First-principles data

With SevenNet-l3i5 (machine-learned potential), we obtain for Ca2SnTiO6 [Amm2] a formation energy from the elements of -2.59 eV per atom. With DFT-PBEsol, we obtain for Mg2SnHfO6 [R3] a formation energy from the elements of -2.66 eV per atom. Calculations on B2NSb [R3m] with DFT-r2SCAN yield a formation energy from the elements of 0.76 eV per atom. Calculations on MgGe2SnTe5 [P3m1] with DFT-PBE (remark: doubtful: it includes the strain energy of another functional's geometry) yield a formation energy from the elements of -0.22 eV per atom. Calculations on Nb3Co3SnGeSi2 [Pm] with PET-OMat-S (machine-learned potential) yield a formation energy from the elements of -0.31 eV per atom. Calculations on Cd4SSe3 [P4/mmm] with DFT-PBEsol yield a formation energy from the elements of -0.48 eV per atom. With PBE+D3, we obtain for Ba2SrSi6 [P-3m1] (remark: doubtful: it includes the strain energy of another functional's geometry) a formation energy from the elements of -0.39 eV per atom. With DFT-PBE, we obtain for Na2RuO3 [C2/m] a formation energy from the elements of -1.34 eV per atom. With PBE+U, we obtain for Ni2AgCu3F12 [Cmmm] a formation energy from the elements of -1.92 eV per atom. Calculations on TiSiO4 [I41md] with DFT-r2SCAN (remark: doubtful: it includes the strain energy of another functional's geometry) yield a formation energy from the elements of -2.96 eV per atom. With DFT-PBEsol, we obtain for Sr2HfRuO6 [I4/m] (remark: doubtful: it includes the strain energy of another functional's geometry) a formation energy from the elements of -2.64 eV per atom. With PBE+D3, we obtain for InGaSbAs [P3m1] a formation energy from the elements of -0.13 eV per atom. Calculations on ScBiFe2O6 [R3] (spin-polarized, FM) with DFT-PBEsol yield a formation energy from the elements of -1.76 eV per atom. With PET-MAD-S 1.6 (machine-learned potential), we obtain for TaNbW2As8 [Cm] a formation energy from the elements of -0.33 eV per atom. Calculations on TiWN2 [P3m1] with DFT-PBEsol (remark: doubtful: it includes the strain energy of another functional's geometry) yield a formation energy from the elements of -0.90 eV per atom. Calculations on GaAl5P3As3 [P3m1] with DFT-r2SCAN yield a formation energy from the elements of -0.65 eV per atom. Calculations on MgRuPBi [R3m] with SevenNet-0 (machine-learned potential) yield a formation energy from the elements of -0.15 eV per atom. With LAK, we obtain for TiCd [P4/nmm] a formation energy from the elements of -0.02 eV per atom. Calculations on TaW2Si6 [C2/m] with TPSS (remark: doubtful: it includes the strain energy of another functional's geometry) yield a formation energy from the elements of -0.43 eV per atom. With DFT (LDA), we obtain for ScGaAl2N4 [P3m1] a formation energy from the elements of -1.46 eV per atom. Calculations on Ti2Nb3N5 [P-6m2] with DFT-PBEsol (remark: doubtful: it includes the strain energy of another functional's geometry) yield a formation energy from the elements of -1.44 eV per atom. With PET-OMat-S (machine-learned potential), we obtain for Pd3Ni [C2/c] a formation energy from the elements of 0.02 eV per atom. With DFT (LDA), we obtain for SnPb4SeTe4 [R3m] a formation energy from the elements of -0.37 eV per atom. Calculations on GaScBN3 [Amm2] with r²SCAN+rVV10+SOC (remark: doubtful: it includes the strain energy of another functional's geometry) yield a formation energy from the elements of -0.69 eV per atom. With MACE-MPA-0 (machine-learned potential), we obtain for Na3Bi2PS6 [P-3m1] a formation energy from the elements of -0.60 eV per atom. Calculations on Zr2SSe3 [P-3m1] (P-3m1 order with 25% unlike pairs) with DFT-r2SCAN (remark: doubtful: it includes the strain energy of another functional's geometry) yield a formation energy from the elements of -1.62 eV per atom. With BLYP, we obtain for Ba2ScNbO6 [P4/mmm] (remark: doubtful: it includes the strain energy of another functional's geometry) a formation energy from the elements of -3.16 eV per atom. With DFT-PBE, we obtain for Mg2FeIr5B2 [P4/mbm] a formation energy from the elements of -0.42 eV per atom. With DFT-PBEsol, we obtain for delta-Al3Ni2 a formation energy from the elements of -0.63 eV per atom. Experiment gives it a formation enthalpy of -282.42 kJ/mol (298 K). With MACE-MPA-0 (machine-learned potential), we obtain for Ba3HfZr2O9 [Cmmm] a formation energy from the elements of -3.43 eV per atom. Calculations on Li4PbSiP4 [Amm2] with SevenNet-l3i5 (machine-learned potential) (remark: doubtful: it relaxed to a cell whose proportions differ from the given one's by over 8%) yield a formation energy from the elements of -0.15 eV per atom. With PET-MAD-S 1.6 (machine-learned potential), we obtain for 4H-silicon carbide [P63mc] (input structure: variant 2 in space group P63mc) a formation energy from the elements of -0.34 eV per atom. In experiments on it, the formation enthalpy is -66.6 kJ/mol (4H).